Calculated properties

TS(MoOCl3 + SiH2Cl2 → Mo(SiH2ClO)Cl4, gas-phase addition), along the doublet reaction coordinate | ωB97X-D3(BJ) | Si-Cl distance (breaking bond): 2.33 Å | Si-Cl Mayer bond order (breaking bond): 0.64 | Mo-Cl distance (forming bond): 2.51 Å | Mo-Cl Mayer bond order (forming bond): 0.56 | Si-O distance (forming bond): 1.91 Å | Si-O Mayer bond order (forming bond): 0.57
reaction Ir(CH2CHCHCH2)(Cp)* + O* → Ir(cyclo[CCHCHCHCH])(CH2CHCHCH2)* + OH* on Ir(211) precovered with 7.7 O per nm², cell cross-section 1.82 nm^2 | RPBE//rev-vdW-DF2 (remark: the clean surface's cell may differ in width) | energy of the transition state less that on the clean surface, both relative to the gas: 3.88 eV
uncovered (0001) face of ruthenium, band of the up-and-down vibration of H bonded to three Ru (the higher in wavenumber of 2 such; 3 modes per cell) at the reacting site after the step SiH2* → SiH* + H* (earlier: SiH4 dissociates at its bond to H, then the fragment gives H to the face), supercell cross-section 1.0 nm² | DFT-PBEsol (remark: such values missed their lab check in r2SCAN+rVV10; one H had left the Si atom beforehand, which the equation doesn't show; the product may have lower forms) | harmonic wavenumber (intensity-weighted mean): 1215 cm-1
molybdenum (100) (clean starting surface, added chlorine coverage 1.3 nm⁻²), recoil ejection of Cl from the surface, 0.79 nm² slab at 0 K, outermost Cl launched along the outward normal, 2 bonds to substrate Mo | PBEsol on r²SCAN geometries (remark: the same calculation in r2SCAN missed its lab check on differences between elements' cohesive energies) | frozen-atom removal energy (to take neutral Cl far away with every atom frozen): 4.84 eV
MoP (P-6m2), K dopant on a Mo site (K_Mo) | DFT-r2SCAN | Bader charge of K: 0.55 e | magnetic moment of K: 0 μB | relaxation volume: 14.7 Å³ | shortest K-P distance: 2.63 Å | shortest K-Mo distance: 3.20 Å
NbAl3 (I4/mmm), Mo dopant on a Nb site (Mo_Nb) | RPBE on r²SCAN geometries (remark: not checked against measurements) | solution energy (against bulk Mo and bulk Nb): 0.46 eV
amorphous In-Ga-Zn-O (In:Ga:Zn = 1:2:1), Ga atom (bonded to 4 O; 2.09 Å from the defect) at an O vacancy with one H 3.9 Å away (charge -1; as H on metal; the missing O was bonded to 2 Ga and 1 Zn; the metals nearest to the vacant site are Ga at 1.3 Å, Ga at 2.1 Å, In at 2.1 Å, Ga at 3.3 Å and Ga at 3.4 Å) | HSE06 on r²SCAN geometries (remark: such values missed their lab check; a learned potential made the glass; metals trap two of the electrons, and in HSE06 such forms are almost never as stable as charge +1) | quadrupole coupling C_Q of ⁷¹Ga: -12.5 MHz
bare β-Ga2O3(010), C atom (in C6H16NSi; bonded to H, N and 2 C; C-N 1.52 Å, C-C 1.53 Å) of reacted SiH3(NiPr2) (split into C6H16NSi (on Ga and O) and H (on Ga)), coverage 0.73 per nm² | HSE06 ΔSCF on r²SCAN+rVV10 geometries (remark: its lab check passed, but had no case like this; the surface is metastable, as it has a lower form; other products may be lower) | core-level C 1s binding energy (from the vacuum level of the adsorbate-free surface, calibrated to one measured line): 291.79 eV
c-Si, Ge substitutional paired with a Se substitutional (Ge_Si–Se_Si), net spin moment: 1 μB for charge +1, 0 μB for charge 0 | DFT-r2SCAN (remark: such values missed their lab check) | emission width at 0 K (electron capture at charge +1): 0.05 eV | emission width at 0 K (hole capture at charge 0): 0.05 eV
bixbyite In2O3, Si dopant on an In site paired with a Zn dopant on an In site (Si_In–Zn_In), charge 0, on the In site with 6 O at 2.13 to 2.23 Å, atom: Si with 4 O at 1.65 to 1.70 Å, part of the defect | r²SCAN ΔSCF (remark: such values missed their lab check; the frozen core may make Si's shifts 10 to 20% too large) | core-level Si 2p binding-energy shift (relative to Si on In's site at charge +1): -0.87 eV | initial-state part of the Si 2p shift (relative to Si on In's site at charge +1): -1.19 eV | final-state (screening) part of the Si 2p shift (relative to Si on In's site at charge +1): 0.32 eV
ZrSiO4 (I41/amd), F dopant on an O site paired with a missing Si atom (F_O–v_Si), charge state -3 | DFT-r2SCAN (remark: such values missed their lab check) | initial-state O 1s binding-energy shift from the perfect crystal (one atom 3.5 Å from the defect's centre): -0.86 eV | initial-state O 1s binding-energy shift from the perfect crystal (mean over 2 atoms 3.7 Å from the defect's centre): -0.62 eV | initial-state O 1s binding-energy shift from the perfect crystal (one atom 4.6 Å from the defect's centre): -1.21 eV
gas-phase reaction Cu(NMe2) → Cu + NMe2 | CCSD(T)//PBE0-D3(BJ) (remark: not checked against measurements; the program warned about an electronic state) | bond dissociation enthalpy at 298 K: 206.6 kJ/mol
ordered Mg0.5Zn0.5O (Pmc21), Ru dopant on a Mg site (Ru_Mg), chemically ordered alloy | DD-RSH-CAM | highest stable charge: 3 e | lowest stable charge: 0.00 e
dangling O bond (O bonded to only one Si) near the amorphous SiO2/single-layer MoS2 interface, a-SiO2 side of interface 2, d = 3.4 Å | HISS (remark: one site in one model; shallow levels aren't counted) | stable charge with the Fermi level at the VBM of monolayer MoS2: 0.00 e | stable charge with the Fermi level at the CBM of monolayer MoS2: -1 e
gallium zinc oxide (amorphous, 1 Ga per 2 Zn), Zn atom (bonded to 4 O; 2.58 Å from the defect) at interstitial H (charge -1; as a hydroxyl; nearest metals Zn at 2.2 Å, Zn at 2.4 Å, Zn at 2.4 Å, Zn at 2.5 Å and Zn at 2.6 Å) | DFT-r2SCAN (remark: such values missed their lab check; a learned potential made the glass; metals trap two of the electrons, and in HSE06 such forms are almost never as stable as charge +1; includes a lasting rearrangement of the glass) | quadrupole coupling C_Q of ⁶⁷Zn: -18.5 MHz | field-gradient asymmetry η: 0.51
alpha-cristobalite SiO2 (101) surface, single silanol coverage 4.9 /nm², reaction O-Ta(NMe2)4* + O3 → O-Ta(NMe2)3(NMeCH2-OOOH)* (oxidant's insertion; following O-H* + Ta(NMe2)5 → O-Ta(NMe2)4* + HNMe2; the grafted Ta is bonded to one O of the surface), periodic surface cell, 1.63 nm² | transition-state theory on rev-vdW-DF2//r²SCAN+rVV10 (remark: not checked against measurements; a higher saddle may lie on the way; a spin crossing wasn't calculated; an electron probably moves on adsorption; its electronic state is in doubt; one determinant describes ozone poorly; the surface has already gained unpaired spins; this method's largest rise lies between other states) | log10 of the rate constant of crossing the barrier in s⁻¹ (from the adsorbed state, 100 °C): 7.5 | log10 of the rate constant of crossing the barrier in s⁻¹ (from the adsorbed state, 200 °C): 8.4 | log10 of the rate constant of crossing the barrier in s⁻¹ (from the adsorbed state, 300 °C): 9.0 | log10 of the rate constant of crossing the barrier in s⁻¹ (from the adsorbed state, 400 °C): 9.4